Computed values

* K5Li2Sr2Te3 (P-3m1): DFT-PBEsol ΔEf -0.80 eV atom⁻¹